a Si dangling bond (backed by three Si) near the interface of HfO2 on Si(001), 0.7 Å into the Si from interface 2, the lower (001) face of Si against HfO2, total charge -1, reaction: Si-H + H in a bond of the channel → bare Si + H2 | HSE06 (remark: one path at one site in one model; only one step of a longer route, starting from an intermediate; this method missed its lab check) | energy of the initial state relative to the neutral dangling bond alone, H2 in the gas and an electron at the conduction edge of Si: -0.91 eV | energy of the transition state relative to the neutral dangling bond alone, H2 in the gas and an electron at the conduction edge of Si: 0.08 eV
Si3≡Si• dangling bond near the Al<sub>2</sub>O<sub>3</sub>/Si(001) interface, 0.5 Å into the Si from interface 2, the lower (001) face of Si against Al2O3, total charge -1, reaction: Si-H + H in a bond of the channel → bare Si + H2 | r2SCAN (remark: one path at one site in one model; the bonds that change differ from those named; the same calculation in HSE06 missed its lab check) | energy of the initial state relative to the neutral dangling bond alone, H2 in the gas and an electron at the conduction edge of Si: -0.15 eV | energy of the transition state relative to the neutral dangling bond alone, H2 in the gas and an electron at the conduction edge of Si: 0.87 eV | energy of the final state relative to the neutral dangling bond alone, H2 in the gas and an electron at the conduction edge of Si: -0.17 eV